DFT results

hexagonal YFe$_4$B in P6/mmm, hexagonal was studied in r²SCAN, where its ε″ (interband, 0.5 eV) equals 62, its ε″ (interband, 0.75 eV) equals 41, its ε″ (interband, 1 eV) equals 36, its ε″ (interband, 1.25 eV) equals 32, its ε″ (interband, 1.5 eV) equals 29 and its ε″ (interband, 2 eV) equals 22.
monoclinic SrMg$_{11}$Zn in C2/m, monoclinic was studied in r²SCAN, where its shear elastic modulus equals 25.5 GPa, its E equals 62.4 GPa, its ν equals 0.22, its D$_{calc}$ equals 2.26 g/cm³, its bulk modulus of elasticity equals 37.5 GPa and its universal anisotropy factor A$_U$ equals 0.21.